First-principles data

θ-Al2O3 in C2/m, N on O's site next to a vacancy of Al, charge +3, spin 1/2, on the Al site with 4 O at a mean 1.77 Å and the O site with 3 Al at a mean 1.83 Å, about Cs symmetry, nucleus: O with 3 Al at 1.78 to 1.86 Å, 3.75 Å from the atom with the most spin / r²SCAN on HSE06 geometries (remark: in a test radical the isotropic part was over 25% off the all-electron value) / a_iso(¹⁷O): -7.33 MHz / ¹⁷O dipolar hyperfine coupling T (A∥ = a_iso + 2T): -1.96 MHz
HfO2 in Pca21, Lu on Hf's site, charge +1, spin 1, about C1 symmetry, nucleus: O with 3 Hf at 2.05 to 2.29 Å, 2.36 Å from the atom with the most spin / HSE06 (remark: a lower, rearranged state exists; the electron may be partly the host's own) / a_iso(¹⁷O): -19.6 MHz / ¹⁷O dipolar hyperfine coupling T (A∥ = a_iso + 2T): -23.8 MHz / ¹⁷O quadrupolar coupling constant C_Q: -4.96 MHz / EFG asymmetry (V_xx − V_yy)/V_zz: 0.45 / net spin within the atom's Voronoi cell: 0.290 electrons / s-orbital spin population in the atom's PAW sphere: 0.007 electrons